First-principles data

r2SCAN + transition-state theory with a kT/h prefactor run on V_O defect in the interface region of a-Al₂O₃ on a-In₃GaZn₂O₈, 6.7 Å into the amorphous In3GaZn2O8 from interface 2, total charge +1, reaction: H in the O vacancy → the vacancy + H on a nearby anion (remark: one path at one site in one model; the products have a lower arrangement; not checked against measurements) finished: log10 of the zero-point-corrected reverse rate per second (at 125 °C) = 10.9, log10 of the zero-point-corrected reverse rate per second (at 400 °C) = 11.9
r2SCAN-D4//ωB97X-D3(BJ) run on gaseous AuCl(PH3), name: chloro(phosphine)gold (remark: not checked against measurements; the ion may have a lower form) finished: adiabatic electron affinity = 0.45 eV, anion vertical detachment energy = 1.59 eV
ωB97X-D3(BJ) run on gaseous CF3CH=CHF⁻, doublet, anion of: (E)-1,3,3,3-tetrafluoropropene (remark: the ion is at best metastable) finished: shortest C-F bond length = 1.374 Å, longest C-F bond length = 1.426 Å, C-H bond length = 1.089 Å, shortest C-C bond length = 1.412 Å, longest C-C bond length = 1.436 Å
RPBE on rescaled r2SCAN geometries run on Pd₂Si (P-62m), freestanding 0.56-nm-diameter nanowire oriented along the [0001] direction, 6 atoms/cell, cell formula Pd₄Si₂, 300 K, I ∥ wire axis (remark: not checked against measurements; partly reconstructed from the ideal cut) finished: ballistic conductance (Fermi level shifted by -0.2 eV) = 3.93 G₀, ballistic conductance (Fermi level shifted by -0.1 eV) = 4.00 G₀, ballistic conductance (Fermi level shifted by +0.1 eV) = 4.96 G₀, ballistic conductance (Fermi level shifted by +0.2 eV) = 5.02 G₀
HSE06 on r2SCAN geometries run on indium zinc oxide (amorphous, 1 In per 3 Zn), Zn atom (bonded to 3 O; to 4 O without the defect; 3.68 Å from the defect) at interstitial H (charge -1; as a hydroxyl; nearest metals Zn at 2.4 Å, In at 2.5 Å, Zn at 2.6 Å, In at 2.6 Å and Zn at 2.8 Å) (remark: such values missed their lab check; a learned potential made the glass; metals trap two of the electrons, and in HSE06 such forms are almost never as stable as charge +1; includes a lasting rearrangement of the glass) finished: quadrupole coupling C_Q of ⁶⁷Zn = 10.5 MHz
LAK ΔSCF on r2SCAN geometries run on amorphous InGaZnO₄, metal with a share of the trapped electrons at interstitial H (charge -1; with two electrons trapped on metals) (remark: not checked against measurements; a learned potential made the glass; without the cell's charged background, about 0.2 eV higher per unit of positive charge; some sites may ionize in a larger cell; some sites aren't minima in HSE06; most sites include a lasting rearrangement of the glass; most sites are probably less stable than at charge +1) finished: core-level In 3d binding-energy shift (relative to its element's mean in the defect-free film, mean over 67 sites where that is In) = -0.46 eV, core-level In 3d binding-energy shift (relative to its element's mean in the defect-free film, lowest of 67 sites where that is In) = -1.15 eV, core-level In 3d binding-energy shift (relative to its element's mean in the defect-free film, highest of 67 sites where that is In) = 0.40 eV, core-level In 3d binding-energy shift (relative to its element's mean in the defect-free film, mean over the 3 sites where it's bonded to 2 O) = -0.38 eV, core-level In 3d binding-energy shift (relative to its element's mean in the defect-free film, mean over the 18 sites where it's bonded to 3 O) = -0.34 eV, core-level In 3d binding-energy shift (relative to its element's mean in the defect-free film, mean over the 32 sites where it's bonded to 4 O) = -0.53 eV
DD-RSH-CAM run on m-HfO₂, Gd dopant on a Hf site (GdHf) (remark: this method missed its lab check; 4f levels left out) finished: transition level above valence band (+1/-1) = 1.51 eV, transition level below conduction band (+1/-1) = 5.28 eV
PBEsol on r2SCAN geometries run on Ir (Fm-3m), substitutional Mo (MoIr) (remark: not checked against measurements) finished: solution energy (against bulk Mo) = -1.31 eV
ωB97M-V/SMD//B3LYP-D4 run on the aqueous cleavage of the Si-N bond of Si(NH2)3-N(CH3)2 (a cluster model of SiCN) by OH⁻, 3 further explicit waters, etchant at 1 mol/L, associative path (remark: this method missed its lab check) finished: electronic energy of the reactant complex relative to the separated reactants = -37.6 kJ/mol, electronic energy of the first transition state relative to the separated reactants (Si-O forms and H transfer) = 0.2 kJ/mol, electronic energy of the first intermediate relative to the separated reactants (adduct) = -39.1 kJ/mol, electronic energy of the second transition state relative to the separated reactants (H transfer) = -31.7 kJ/mol, electronic energy of the second intermediate relative to the separated reactants (adduct) = -63.0 kJ/mol, electronic energy of the third transition state relative to the separated reactants (Si-N breaks) = -53.0 kJ/mol
r2SCAN-D4//ωB97X-D3(BJ) run on gas-phase dissociative electron attachment e⁻ + GeEtCl2 → GeEtCl⁻ + Cl (remark: not checked against measurements) finished: thermochemical threshold energy at 0 K = 1.72 eV
r2SCAN ΔSCF on r2SCAN+rVV10 geometries run on uncovered (110) face of molybdenum, C atom (bonded to 2 H, C and Ru, and to Mo of the surface) of intact adsorbed RuCpEt(CO)2, at a coverage of 0.89/nm² (remark: not checked against measurements) finished: core-level C 1s binding-energy shift (relative to C bonded to 2 H, C and Ru in gaseous RuCpEt(CO)2, after adding the adsorbate-free surface's work function) = -0.79 eV, initial-state part of the C 1s shift (relative to C bonded to 2 H, C and Ru in gaseous RuCpEt(CO)2, after adding the adsorbate-free surface's work function) = 1.64 eV, final-state (screening) part of the C 1s shift (relative to C bonded to 2 H, C and Ru in gaseous RuCpEt(CO)2, after adding the adsorbate-free surface's work function) = -2.43 eV
DFT-PBEsol run on Al_Cu substitution at the CSL Σ5 (310)[001] symmetric tilt boundary in θ CuAl₂, boundary-plane supercell of 0.91 nm² containing one antisite atom (remark: not checked against measurements) finished: Rice-Wang change in the work of separation per antisite atom (negative if embrittling) (antisite atom at its most stable site on either fracture surface) = -0.96 eV
r2SCAN+rVV10 run on scandium-doped Hf₀.₅Zr₀.₅O₂, monoclinic P21/c polymorph, 6.25% cation-site substitution, 1.56% of O sites vacant as compensation, in-plane cell vectors of the polar phase's (001) plane scaled by 0% biaxial strain, own orientation of lowest energy, one special quasi-random Hf₁₅Zr₁₅Sc₂O₆₃ cell finished: mean Born effective charge of Sc = 3.89 e, mean Born effective charge of Hf = 5.14 e, mean Born effective charge of Zr = 5.23 e, mean Born effective charge of O = -2.59 e
ωB97X-D3(BJ) run on gas-phase reaction SiCl3(CH2CH2CH3) + B(OH)(OSiH3)2 → SiCl2(CH2CH2CH3)(OB(OSiH3)2) + HCl, second reactant: a molecular model of boron's hydroxyl; surface modeled: silica finished: activation entropy at 298 K and 1 bar (from separated reactants, singlet path) = -195.9 J/(mol K), zero-point contribution to the activation enthalpy (from separated reactants, singlet path) = -1.1 kJ/mol
r2SCAN+rVV10 with HSE06 band edges run on α-SnO, Sb dopant on a Sn site (SbSn), using elemental reference phases for the atomic chemical potentials (remark: an unsure finite-size correction; not checked against measurements) finished: formation energy with Fermi level in mid gap = 0.92 eV, most stable charge with Fermi level in mid gap = 1 e
r2SCAN-D4/SMD//B3LYP-D4 run on the aqueous cleavage of the Si-O bond of Si(CH3)(OH)2-OSiH3 (a cluster model of a low-k organosilicate) by HF2⁻, 3 further explicit waters, etchant at 1 mol/L, associative path (remark: this method missed its lab check) finished: Gibbs energy barrier at 25 °C (largest rise from the reactants or any minimum reached first) = 48.7 kJ/mol, log10 of the Eyring rate per bond in s⁻¹ (25 °C, 1 mol/L of etchant) = 4.3
DFT-HSE06 run on an O vacancy with added H near the interface of amorphous Al2O3 on amorphous InGaZnO4, 5.1 Å into the amorphous Al2O3 from interface 2 (remark: one site in one model; a metastable level; the passivant doesn't stay bonded at the defect; this method missed its lab check) finished: transition level above valence band of amorphous InGaZnO4 (+2/+1) = 0.94 eV
PBEsol on r2SCAN+rVV10 geometries run on 8-formula-unit SrTiO₃ perovskite supercell with 4 Y substituted for Sr and 4 Al for Ti, stress-free P1 structure, one SQS configuration, axes of the pseudocubic cell with a ≤ b ≤ c (remark: not checked against measurements) finished: mean Born effective charge of Sr along a = 2.55 e, mean Born effective charge of Sr along b = 2.55 e, mean Born effective charge of Sr along c = 2.68 e, mean Born effective charge of Y along a = 3.94 e, mean Born effective charge of Y along b = 4.05 e, mean Born effective charge of Y along c = 3.87 e
r2SCAN+rVV10//rev-vdW-DF2 run on gaseous CuC8H17N2 in the saturated vapor over solid Cu2(iPr-amd)2, molecular solid, space group: C2/c, formula units per primitive cell: 4 (remark: the same calculation in rev-vdW-DF2 missed its lab check on differences between like compounds; melting and decomposition are ignored; a very soft mode may overstate the entropy and pressure) finished: mole fraction (at the temperature where the vapor pressure is 1 Torr) = 9.2e-18
HSE06 on r2SCAN geometries run on GaAs (F-43m), Te_As substitutional defect at a 30° Shockley partial with As core, Burgers vector 1/6⟨112⟩, line along ⟨110⟩, glide plane (111), core structure: glide set, with its core atoms paired along the line, one defect per 16.0 Å of line (remark: not checked against measurements; includes the potential of a charged line, which depends on the cell) finished: transition level above the bulk valence band (+1/-1, at the core) = 0.50 eV
CCSD(T)//ωB97X-D3(BJ) run on dipolar dissociation (DD) channel e⁻ + RuBr₂ → Br⁻ + [RuBr]⁺ + e⁻ (gas phase) (remark: not checked against measurements) finished: thermochemical threshold energy at 0 K = 8.19 eV
r2SCAN ΔSCF run on a-InGaZnO (In:Ga:Zn = 3:1:1), in the absence of defects (remark: such values missed their lab check; a learned potential made the glass) finished: change in the mean binding-energy difference O 1s less Ga 2p (relative to crystalline β-Ga2O3, mean over 4 quenched samples) = -0.42 eV, change in the mean binding-energy difference O 1s less Ga 2p (relative to crystalline β-Ga2O3, lowest of 4 quenched samples) = -0.46 eV, change in the mean binding-energy difference O 1s less Ga 2p (relative to crystalline β-Ga2O3, highest of 4 quenched samples) = -0.36 eV, scatter (1σ) of the change in the mean binding-energy difference O 1s less Ga 2p (over 4 quenched samples) = 0.04 eV, change in the mean binding-energy difference O 1s less In 3d (relative to crystalline In2O3, mean over 4 quenched samples) = -0.01 eV, change in the mean binding-energy difference O 1s less In 3d (relative to crystalline In2O3, lowest of 4 quenched samples) = -0.08 eV
r2SCAN+rVV10 run on α-quartz SiO2(0001) with 9.7 geminal silanols per nm², band of the O-H stretch of hydrogen-bonded OH bonded to Si (the lower in wavenumber of 2 such; 7 modes per cell), cell area 1.4 nm² (remark: such values missed their lab check in r2SCAN+rVV10) finished: harmonic wavenumber (intensity-weighted mean) = 3401 cm-1, harmonic wavenumber with D in place of H = 2484 cm-1
r2SCAN+rVV10 run on oxygen-deficient m-HfO₂, S.G. P21/c, 3.12% of the oxygen sublattice vacant without charge compensation, fully relaxed Hf₃₂O₆₂ supercell (remark: not checked against measurements) finished: Hill bulk modulus = 185 GPa, Hill shear modulus = 101 GPa